Calculated properties

crystal; symmetry; case; theory; electronic density of states near the Fermi level (within about 0.2 eV) [states/eV per atom]; mean in-plane stress σ∥ (positive = tensile) [GPa]
ScNi2Pt2Au; No. 44; +2.4% biaxial strain in the (001) plane; DFT-r2SCAN; 0.760; 5.962